Computed values

formula	system	theory	remark	result
α-cristobalite SiO2(101) with 4.9 single silanols per nm²	C atom (bonded to 3 H and C; 1.4 Å above the adsorbate-free surface's top heavy atom; one of 2 alike) of intact adsorbed InEt3, coverage 0.61 per nm²	r2SCAN ΔSCF on r2SCAN+rVV10 geometries	its lab check passed, but had no case like this	E<sub>B</sub>(C 1s) (adsorbate-free surface E<sub>vac</sub> = 0, calibrated to one experimental line) 289.36 eV
half-monolayer (2×1) phase of O in triply coordinated sites on Mo(110)	C atom (in CO; bonded to O, and to 2 Mo of the surface) of reacted Mo(CO)6 (split into C5MoO5 (on Mo and O) and CO (on Mo)), coverage 0.89 × 10¹⁴ cm⁻²	PBEsol ΔSCF on r2SCAN+rVV10 geometries	its lab check passed, but had no case like this; other products may be lower	C 1s core-level binding energy (CLBE, Fermi-level reference, aligned to one measured peak) 285.32 eV
Ru(0001) (clean surface)	C atom (bonded to 3 H and Si; one of 6 alike) of intact adsorbed SiMe3(NHSiMe3), coverage 0.99 × 10¹⁴ cm⁻²	RPBE ΔSCF on r2SCAN+rVV10 geometries	its lab check passed, but had no case like this; at best metastable, as a reacted form is lower; the hole is probably overscreened in this small cell; a charge-transfer final state, so the main line may lie higher	C 1s core-level binding energy (CLBE, Fermi-level reference, aligned to one measured peak) 284.63 eV